Simulation summary

Q: What does r2SCAN give for a neutral cesium monovacancy in Cs₂ZnS₂ (space group No. 72) (vs. pure elements, 30 atoms/cell)?
A: The defect formation energy is 3.22 eV.

Task: estimate the PBEsol result for a neutral calcium monovacancy (8-fold site) in Ca₄Ag₃Ge (space group No. 166) (vs. pure elements, 32 atoms/cell).
Answer: defect formation energy 1.62 eV

Q: What does r2SCAN give for a neutral cobalt monovacancy (site 2 of 5) in IrCo₁₄Pt (space group No. 123) (vs. pure elements, 32 atoms/cell) (remark: doubtful: it includes the strain energy of another functional's geometry)?
A: The defect formation energy is 1.66 eV.

Task: estimate the HSE06 result for neutral oxygen in an interstitial position in Zr₃CoPtNiAl₃ (space group No. 143) (vs. pure elements, 27 atoms/cell) (remark: doubtful: it includes the strain energy of another functional's geometry).
Answer: defect formation energy -1.93 eV

Q: What does optB88-vdW give for a neutral Ca-on-Ga antisite (8-fold site) in CaIrGa3 (space group I4mm) (25-atom cell, from the pure elements) (remark: doubtful: it includes the strain energy of another functional's geometry)?
A: The defect formation energy is 0.64 eV.

Q: What does HSE06 give for a neutral Cd interstitial in Pb2CdSe3 (space group P-3m1) (24-atom cell, from the pure elements)?
A: The defect formation energy is 2.20 eV.

Q: What does r2SCAN give for a neutral oxygen monovacancy (next to 2 Ti) in orthorhombic BaTiO₃ (vs. pure elements, 30 atoms/cell)?
A: The defect formation energy is 5.98 eV.

Q: What does PET-OMat-S+D3(BJ) (machine-learned potential) give for neutral interstitial antimony in alpha-Li₃Sb (Sb-rich chemical potentials, 24 atoms per supercell, biaxial ε∥ = +2.4% in (0001))?
A: The defect formation energy is 0.55 eV.